DFT results

compound & space group & system & method & remark & result \\
\hline
AlBO$_{3}$ & No. 182 & temperature: 300, grain: 20 & Boltzmann equation in r2SCAN & - & average κ$_{L}$ at 300 K (BTE, r2SCAN) 30.11 W/mK; lattice contribution to the thermal conductivity along the least conducting axis at 300 K, calculated by solving the BTE with the r²SCAN functional 29.65 W/mK; max-to-min anisotropy ratio of the phonon thermal conductivity at 300 K from r²SCAN BTE calculations 1.05; mean phonon Γ/ω at 300 K (r2SCAN BTE) 0.69 %; fraction of the phonon thermal conductivity carried by interband tunneling at 300 K (r2SCAN BTE) 1.27 %; r²SCAN κ$_{l}$,avg at T = 300 K and grain size d = 20 nm 12.0 W/mK \\
CsMgAlP2 & Cccm & temperature: 300 & Boltzmann equation in r2SCAN & - & average κ$_{L}$ at 300 K (BTE, r2SCAN) 4.49 W/mK; smallest principal value of the lattice thermal conductivity tensor at 300 K calculated with the r²SCAN functional 1.22 W/mK; κ$_{ph}$ anisotropy (most conductive over least conductive direction) at T = 300 K in r2SCAN 5.5; r2SCAN average phonon linewidth-to-frequency ratio at 300 K 1.2 %; fraction of the phonon thermal conductivity carried by interband tunneling at 300 K (r2SCAN BTE) 2.25 % \\
LaCo4Sn3Sb9 & R3 & temperature: 300 & Boltzmann equation in r2SCAN+rVV10 & - & average κ$_{L}$ at 300 K (BTE, r2SCAN) 4.06 W/mK; lattice contribution to the thermal conductivity along the least conducting axis at 300 K, calculated by solving the BTE with the r²SCAN functional 3.91 W/mK; max-to-min anisotropy ratio of the phonon thermal conductivity at 300 K from r²SCAN BTE calculations 1.11; mean phonon Γ/ω at 300 K (r2SCAN BTE) 0.75 %; fraction of the phonon thermal conductivity carried by interband tunneling at 300 K (r2SCAN BTE) 4.26 % \\
K4Sn2Sb2BrCl & R3m & temperature: 300 & Boltzmann equation in r2SCAN+rVV10 & - & average κ$_{L}$ at 300 K (BTE, r2SCAN) 1.36 W/mK; lattice contribution to the thermal conductivity along the least conducting axis at 300 K, calculated by solving the BTE with the r²SCAN functional 0.85 W/mK; max-to-min anisotropy ratio of the phonon thermal conductivity at 300 K from r²SCAN BTE calculations 1.89; mean phonon Γ/ω at 300 K (r2SCAN BTE) 3.29 %; fraction of the phonon thermal conductivity carried by interband tunneling at 300 K (r2SCAN BTE) 11.15 % \\
BaSr3In6Ga2Ge15 & R3 & temperature: 300 & Boltzmann equation in r2SCAN & - & average κ$_{L}$ at 300 K (BTE, r2SCAN) 0.40 W/mK; lattice contribution to the thermal conductivity along the least conducting axis at 300 K, calculated by solving the BTE with the r²SCAN functional 0.40 W/mK; max-to-min anisotropy ratio of the phonon thermal conductivity at 300 K from r²SCAN BTE calculations 1.01; mean phonon Γ/ω at 300 K (r2SCAN BTE) 3.88 %; fraction of the phonon thermal conductivity carried by interband tunneling at 300 K (r2SCAN BTE) 50.33 % \\
ScCaB$_{3}$O$_{7}$ & No. 4 & temperature: 300 & Boltzmann equation in r2SCAN & - & average κ$_{L}$ at 300 K (BTE, r2SCAN) 11.49 W/mK; smallest principal value of the lattice thermal conductivity tensor at 300 K calculated with the r²SCAN functional 10.9 W/mK; max-to-min anisotropy ratio of the phonon thermal conductivity at 300 K from r²SCAN BTE calculations 1.11; mean phonon Γ/ω at 300 K (r2SCAN BTE) 1.09 %; fraction of the phonon thermal conductivity carried by interband tunneling at 300 K (r2SCAN BTE) 5.07 % \\
zinc beryllium selenide ZnBe$_{4}$Se$_{5}$ & No. 160 & temperature: 300, grain: 20 & Boltzmann equation in r2SCAN & - & average κ$_{L}$ at 300 K (BTE, r2SCAN) 25.30 W/mK; lattice contribution to the thermal conductivity along the least conducting axis at 300 K, calculated by solving the BTE with the r²SCAN functional 12.89 W/mK; max-to-min anisotropy ratio of the phonon thermal conductivity at 300 K from r²SCAN BTE calculations 2.45; mean phonon Γ/ω at 300 K (r2SCAN BTE) 0.49 %; fraction of the phonon thermal conductivity carried by interband tunneling at 300 K (r2SCAN BTE) 1.32 %; r²SCAN κ$_{l}$,avg at T = 300 K and grain size d = 20 nm 6 W/mK \\
alpha-HgS & No. 152 & temperature: 300 & Boltzmann equation in r2SCAN+rVV10 & - & average κ$_{L}$ at 300 K (BTE, r2SCAN) 1.15 W/mK; lattice contribution to the thermal conductivity along the least conducting axis at 300 K, calculated by solving the BTE with the r²SCAN functional 0.97 W/mK; max-to-min anisotropy ratio of the phonon thermal conductivity at 300 K from r²SCAN BTE calculations 1.54; mean phonon Γ/ω at 300 K (r2SCAN BTE) 3.40 %; fraction of the phonon thermal conductivity carried by interband tunneling at 300 K (r2SCAN BTE) 9.00 % \\
intermetallic Ba$_{2}$Sn & No. 225 & temperature: 300 & Boltzmann equation in r2SCAN+rVV10 & - & average κ$_{L}$ at 300 K (BTE, r2SCAN) 2.60 W/mK; lattice contribution to the thermal conductivity along the least conducting axis at 300 K, calculated by solving the BTE with the r²SCAN functional 2.60 W/mK; max-to-min anisotropy ratio of the phonon thermal conductivity at 300 K from r²SCAN BTE calculations 1.00; mean phonon Γ/ω at 300 K (r2SCAN BTE) 3.18 %; fraction of the phonon thermal conductivity carried by interband tunneling at 300 K (r2SCAN BTE) 2.51 % \\
silver scandium iridium oxide Ag$_{2}$ScIrO$_{4}$ & No. 162 & temperature: 300, grain: 50 & Boltzmann equation in r2SCAN & - & average κ$_{L}$ at 300 K (BTE, r2SCAN) 7.39 W/mK; lattice contribution to the thermal conductivity along the least conducting axis at 300 K, calculated by solving the BTE with the r²SCAN functional 6.51 W/mK; max-to-min anisotropy ratio of the phonon thermal conductivity at 300 K from r²SCAN BTE calculations 1.41; mean phonon Γ/ω at 300 K (r2SCAN BTE) 1.66 %; fraction of the phonon thermal conductivity carried by interband tunneling at 300 K (r2SCAN BTE) 5.54 %; r²SCAN κ$_{l}$,avg at T = 300 K and grain size d = 50 nm 4 W/mK \\
Co$_{3}$Na$_{3}$Ge$_{4}$O$_{14}$ & No. 8 & temperature: 300 & Boltzmann equation in r2SCAN & - & average κ$_{L}$ at 300 K (BTE, r2SCAN) 8.63 W/mK; smallest principal value of the lattice thermal conductivity tensor at 300 K calculated with the r²SCAN functional 1.76 W/mK; κ$_{ph}$ anisotropy (most conductive over least conductive direction) at T = 300 K in r2SCAN 7.3; r2SCAN average phonon linewidth-to-frequency ratio at 300 K 1.3 %; fraction of the phonon thermal conductivity carried by interband tunneling at 300 K (r2SCAN BTE) 9.58 % \\
kesterite SnZnAg$_{2}$Te$_{4}$ & - & temperature: 300 & Boltzmann equation in r2SCAN & - & average κ$_{L}$ at 300 K (BTE, r2SCAN) 1.73 W/mK; lattice contribution to the thermal conductivity along the least conducting axis at 300 K, calculated by solving the BTE with the r²SCAN functional 1.71 W/mK; max-to-min anisotropy ratio of the phonon thermal conductivity at 300 K from r²SCAN BTE calculations 1.04; mean phonon Γ/ω at 300 K (r2SCAN BTE) 3.81 %; fraction of the phonon thermal conductivity carried by interband tunneling at 300 K (r2SCAN BTE) 4.48 % \\
CuSbTeSe & No. 62 & temperature: 300 & Boltzmann equation in r2SCAN+rVV10 & - & average κ$_{L}$ at 300 K (BTE, r2SCAN) 1.73 W/mK; lattice contribution to the thermal conductivity along the least conducting axis at 300 K, calculated by solving the BTE with the r²SCAN functional 0.97 W/mK; max-to-min anisotropy ratio of the phonon thermal conductivity at 300 K from r²SCAN BTE calculations 2.40; mean phonon Γ/ω at 300 K (r2SCAN BTE) 3.86 %; fraction of the phonon thermal conductivity carried by interband tunneling at 300 K (r2SCAN BTE) 6.27 % \\
ZnMgSiO$_{4}$ & No. 62 & temperature: 300 & Boltzmann equation in r2SCAN & - & average κ$_{L}$ at 300 K (BTE, r2SCAN) 4.25 W/mK; smallest principal value of the lattice thermal conductivity tensor at 300 K calculated with the r²SCAN functional 2.70 W/mK; max-to-min anisotropy ratio of the phonon thermal conductivity at 300 K from r²SCAN BTE calculations 2.00; mean phonon Γ/ω at 300 K (r2SCAN BTE) 2.90 %; fraction of the phonon thermal conductivity carried by interband tunneling at 300 K (r2SCAN BTE) 13.00 % \\
FeAlO$_{4}$H$_{2}$ & No. 31 & temperature: 300 & Boltzmann equation in r2SCAN+rVV10 & without scattering by spins & average κ$_{L}$ at 300 K (BTE, r2SCAN) 18.21 W/mK; lattice thermal conductivity along the least conductive direction at 300 K (dispersion-corrected r2SCAN) 5.36 W/mK; max-to-min anisotropy ratio of the phonon thermal conductivity at 300 K from r²SCAN BTE calculations 5.23 \\
MnAlSi & P4/nmm & temperature: 300, grain: 20 & Boltzmann equation in r2SCAN & - & average κ$_{L}$ at 300 K (BTE, r2SCAN) 37.34 W/mK; lattice contribution to the thermal conductivity along the least conducting axis at 300 K, calculated by solving the BTE with the r²SCAN functional 27.24 W/mK; max-to-min anisotropy ratio of the phonon thermal conductivity at 300 K from r²SCAN BTE calculations 1.56; mean phonon Γ/ω at 300 K (r2SCAN BTE) 0.40 %; fraction of the phonon thermal conductivity carried by interband tunneling at 300 K (r2SCAN BTE) 0.00 %; r²SCAN κ$_{l}$,avg at T = 300 K and grain size d = 20 nm 13.9 W/mK \\
Mg$_{3}$H$_{4}$O & No. 166 & temperature: 300 & Boltzmann equation in r2SCAN+rVV10 & - & average κ$_{L}$ at 300 K (BTE, r2SCAN) 21.67 W/mK; lattice contribution to the thermal conductivity along the least conducting axis at 300 K, calculated by solving the BTE with the r²SCAN functional 1.58 W/mK; κ$_{L}$,max/κ$_{L}$,min (r2SCAN+vdW, 300 K) 20.1; mean relative phonon linewidth at 300 K (dispersion-corrected r2SCAN) 1.3 %; fraction of the phonon thermal conductivity carried by interband tunneling at 300 K (r2SCAN BTE) 1.00 % \\
Al$_{2}$KGeAs & No. 164 & temperature: 300 & Boltzmann equation in r2SCAN+rVV10 & - & average κ$_{L}$ at 300 K (BTE, r2SCAN) 6.01 W/mK; lattice thermal conductivity along the least conductive direction at 300 K (dispersion-corrected r2SCAN) 2.37 W/mK; κ$_{L}$,max/κ$_{L}$,min (r2SCAN+vdW, 300 K) 3.3; mean relative phonon linewidth at 300 K (dispersion-corrected r2SCAN) 1.4 %; fraction of the phonon thermal conductivity carried by interband tunneling at 300 K (r2SCAN BTE) 2.55 % \\
β-Ge$_{3}$N$_{4}$ & No. 176 & temperature: 300 & Boltzmann equation in r2SCAN & - & average κ$_{L}$ at 300 K (BTE, r2SCAN) 59.50 W/mK; lattice contribution to the thermal conductivity along the least conducting axis at 300 K, calculated by solving the BTE with the r²SCAN functional 37.17 W/mK; max-to-min anisotropy ratio of the phonon thermal conductivity at 300 K from r²SCAN BTE calculations 2.80; mean phonon Γ/ω at 300 K (r2SCAN BTE) 0.22 %; fraction of the phonon thermal conductivity carried by interband tunneling at 300 K (r2SCAN BTE) 0.32 % \\
scheelite ZrGeO$_{4}$ & - & temperature: 300 & Boltzmann equation in r2SCAN & - & average κ$_{L}$ at 300 K (BTE, r2SCAN) 13.33 W/mK; smallest principal value of the lattice thermal conductivity tensor at 300 K calculated with the r²SCAN functional 9.60 W/mK; max-to-min anisotropy ratio of the phonon thermal conductivity at 300 K from r²SCAN BTE calculations 1.59; mean phonon Γ/ω at 300 K (r2SCAN BTE) 1.09 %; fraction of the phonon thermal conductivity carried by interband tunneling at 300 K (r2SCAN BTE) 2.87 % \\
BeScAsS & No. 156 & temperature: 300, grain: 20 & Boltzmann equation in r2SCAN+rVV10 & - & average κ$_{L}$ at 300 K (BTE, r2SCAN) 18.55 W/mK; lattice contribution to the thermal conductivity along the least conducting axis at 300 K, calculated by solving the BTE with the r²SCAN functional 16.98 W/mK; max-to-min anisotropy ratio of the phonon thermal conductivity at 300 K from r²SCAN BTE calculations 1.14; mean phonon Γ/ω at 300 K (r2SCAN BTE) 0.76 %; fraction of the phonon thermal conductivity carried by interband tunneling at 300 K (r2SCAN BTE) 0.41 %; mean phonon thermal conductivity κ$_{ph}$ at 300 K and 20 nm grain size calculated using r2SCAN with van der Waals corrections 5.3 W/mK \\
silver mercury aluminum telluride AgHg$_{2}$AlTe$_{4}$ & No. 121 & temperature: 300 & Boltzmann equation in r2SCAN+rVV10 & - & average κ$_{L}$ at 300 K (BTE, r2SCAN) 0.58 W/mK; lattice contribution to the thermal conductivity along the least conducting axis at 300 K, calculated by solving the BTE with the r²SCAN functional 0.46 W/mK; max-to-min anisotropy ratio of the phonon thermal conductivity at 300 K from r²SCAN BTE calculations 1.40; mean phonon Γ/ω at 300 K (r2SCAN BTE) 7.35 %; fraction of the phonon thermal conductivity carried by interband tunneling at 300 K (r2SCAN BTE) 16.56 % \\
TaSn$_{2}$Pb$_{4}$AsO$_{13}$ & No. 4 & temperature: 300 & Boltzmann equation in r2SCAN & - & average κ$_{L}$ at 300 K (BTE, r2SCAN) 1.24 W/mK; lattice contribution to the thermal conductivity along the least conducting axis at 300 K, calculated by solving the BTE with the r²SCAN functional 1.20 W/mK; max-to-min anisotropy ratio of the phonon thermal conductivity at 300 K from r²SCAN BTE calculations 1.04; r2SCAN average phonon linewidth-to-frequency ratio at 300 K 3.6 %; proportion of the phonon thermal conductivity due to interband tunnelling at 300 K in r2SCAN 49 % \\
AlWO4 & C2/m & temperature: 300 & Boltzmann equation in r2SCAN & - & average κ$_{L}$ at 300 K (BTE, r2SCAN) 32.73 W/mK; lattice contribution to the thermal conductivity along the least conducting axis at 300 K, calculated by solving the BTE with the r²SCAN functional 19.36 W/mK; max-to-min anisotropy ratio of the phonon thermal conductivity at 300 K from r²SCAN BTE calculations 2.32; mean phonon Γ/ω at 300 K (r2SCAN BTE) 0.88 %; fraction of the phonon thermal conductivity carried by interband tunneling at 300 K (r2SCAN BTE) 1.47 % \\
calcite-type GaBO3 & R-3c & temperature: 300 & Boltzmann equation in r2SCAN & - & average κ$_{L}$ at 300 K (BTE, r2SCAN) 17.09 W/mK; lattice contribution to the thermal conductivity along the least conducting axis at 300 K, calculated by solving the BTE with the r²SCAN functional 16.91 W/mK; max-to-min anisotropy ratio of the phonon thermal conductivity at 300 K from r²SCAN BTE calculations 1.03; mean phonon Γ/ω at 300 K (r2SCAN BTE) 1.09 %; fraction of the phonon thermal conductivity carried by interband tunneling at 300 K (r2SCAN BTE) 2.10 % \\
Ta2SiTe4 & P21/c & temperature: 300 & Boltzmann equation in r2SCAN+rVV10 & - & average κ$_{L}$ at 300 K (BTE, r2SCAN) 12.19 W/mK; lattice thermal conductivity along the least conductive direction at 300 K (dispersion-corrected r2SCAN) 1.35 W/mK; max-to-min anisotropy ratio of the phonon thermal conductivity at 300 K from r²SCAN BTE calculations 13.61; mean relative phonon linewidth at 300 K (dispersion-corrected r2SCAN) 0.5 %; fraction of the phonon thermal conductivity carried by interband tunneling at 300 K (r2SCAN BTE) 0.72 % \\
BS & No. 10 & temperature: 300 & Boltzmann equation in r2SCAN & - & average κ$_{L}$ at 300 K (BTE, r2SCAN) 36.31 W/mK; r2SCAN average phonon linewidth-to-frequency ratio at 300 K 0.4 % \\
lithium copper antimonide Li$_{2}$CuSb & No. 216 & temperature: 300 & Boltzmann equation in r2SCAN+rVV10 & - & average κ$_{L}$ at 300 K (BTE, r2SCAN) 4.62 W/mK; lattice contribution to the thermal conductivity along the least conducting axis at 300 K, calculated by solving the BTE with the r²SCAN functional 4.62 W/mK; max-to-min anisotropy ratio of the phonon thermal conductivity at 300 K from r²SCAN BTE calculations 1.00; mean phonon Γ/ω at 300 K (r2SCAN BTE) 2.76 %; fraction of the phonon thermal conductivity carried by interband tunneling at 300 K (r2SCAN BTE) 4.94 % \\
cesium vanadium tungsten nitride CsVW$_{2}$N$_{6}$ & No. 88 & temperature: 300 & Boltzmann equation in r2SCAN & - & average κ$_{L}$ at 300 K (BTE, r2SCAN) 0.68 W/mK; lattice contribution to the thermal conductivity along the least conducting axis at 300 K, calculated by solving the BTE with the r²SCAN functional 0.63 W/mK; max-to-min anisotropy ratio of the phonon thermal conductivity at 300 K from r²SCAN BTE calculations 1.27; r2SCAN average phonon linewidth-to-frequency ratio at 300 K 6.9 %; proportion of the phonon thermal conductivity due to interband tunnelling at 300 K in r2SCAN 76 % \\
Rb9In4As7 & P-1 & temperature: 300 & Boltzmann equation in r2SCAN & - & average κ$_{L}$ at 300 K (BTE, r2SCAN) 0.33 W/mK; lattice contribution to the thermal conductivity along the least conducting axis at 300 K, calculated by solving the BTE with the r²SCAN functional 0.27 W/mK; max-to-min anisotropy ratio of the phonon thermal conductivity at 300 K from r²SCAN BTE calculations 1.38; mean phonon Γ/ω at 300 K (r2SCAN BTE) 5.23 %; fraction of the phonon thermal conductivity carried by interband tunneling at 300 K (r2SCAN BTE) 55.29 % \\
Se$_{5}$S & No. 5 & temperature: 300 & Boltzmann equation in r2SCAN+rVV10 & - & average κ$_{L}$ at 300 K (BTE, r2SCAN) 1.49 W/mK; lattice contribution to the thermal conductivity along the least conducting axis at 300 K, calculated by solving the BTE with the r²SCAN functional 0.70 W/mK; max-to-min anisotropy ratio of the phonon thermal conductivity at 300 K from r²SCAN BTE calculations 4.25; mean phonon Γ/ω at 300 K (r2SCAN BTE) 3.00 %; fraction of the phonon thermal conductivity carried by interband tunneling at 300 K (r2SCAN BTE) 7.00 % \\
mercury cadmium zinc sulfide Hg$_{2}$CdZnS$_{4}$ & No. 31 & temperature: 300 & Boltzmann equation in r2SCAN+rVV10 & - & average κ$_{L}$ at 300 K (BTE, r2SCAN) 0.83 W/mK; lattice contribution to the thermal conductivity along the least conducting axis at 300 K, calculated by solving the BTE with the r²SCAN functional 0.62 W/mK; max-to-min anisotropy ratio of the phonon thermal conductivity at 300 K from r²SCAN BTE calculations 1.78; mean relative phonon linewidth at 300 K (dispersion-corrected r2SCAN) 3.8 %; fraction of the phonon thermal conductivity carried by interband tunneling at 300 K (r2SCAN BTE) 16.78 % \\